Simulation summary

| Compound | Symmetry | Method | Voigt–Reuss–Hill shear modulus [GPa] | Young's modulus E in the Hill approximation [GPa] | Mixing enthalpy with respect to I4/mmm PtCu3 and I4/mmm PtCo3 [meV/atom] | Poisson's ratio (Voigt–Reuss–Hill average) | Isotropic aggregate VP [km s⁻¹] | Polycrystalline transverse sound velocity [km s⁻¹] |
|---|---|---|---|---|---|---|---|---|
| Cu2CoPt | I-4m2, No. 119 | EAM (force field) | 54.13 | 146.9 | 1.359 | 0.357 | 4.269 | 2.014 |